Calculated properties

HfO2 in Pca21, vacancy of O next to a vacancy of O, in its lowest form at each charge / r²SCAN (remark: its two charges lie on unlike sites or axes; not checked against measurements) / (2−/4−) charge transition level above the VBM: 4.58 eV / rate of change with pressure of E$_T$ − E$_V$ for the (-2/-4) level: 19 meV/GPa / pressure coefficient of the energy separation from the (-2/-4) level up to the CBM: -8 meV/GPa